{"formula": "the gas-phase ion-pair formation e⁻ + TaH2F2 → TaH2F⁺ + F⁻ + e⁻", "xc": "PBE0-D3(BJ)//ωB97X-D3(BJ)", "remark": "not checked against measurements", "thermodynamic threshold energy at 0 K [eV]": 11.23}
{"formula": "EtCpH* → EtCp* + H* on the Ir(111) surface", "case": "EtCpH: 1-ethylcyclopentadiene", "xc": "r²SCAN+rVV10//rev-vdW-DF2", "remark": "not checked against measurements", "reaction energy for separately adsorbed reactants and products [eV]": -0.49}
{"formula": "polar orthorhombic (Pca21) Hf₀.₅Zr₀.₅O₂ with Cr on 6.25% of the cation sites and compensating vacancies on 1.56% of the O sites", "case": "stress-free, one quasi-random Hf15Zr15Cr2O63 cell, single domain, axis 1 the long one and 3 along the polarization as counted from fluorite", "xc": "r²SCAN+rVV10", "remark": "not checked against measurements", "stiffness coefficient C44 [GPa]": 88, "stiffness coefficient C55 [GPa]": 80, "stiffness coefficient C66 [GPa]": 123}
{"formula": "SrTiO₃ with the perovskite structure", "case": "(001) film at -0.5% biaxial strain, space group Cm, pseudocubic axes a ≤ b", "xc": "DFT (PBEsol)", "remark": "not checked against measurements; functionals disagree on whether it's polar; the cell is polar, so this may be a frozen ferroelectric's response; its symmetry isn't settled; omits the quantum motion that keeps real SrTiO3 non-polar", "P_ion (formal charges) [μC/cm2]": 9.8}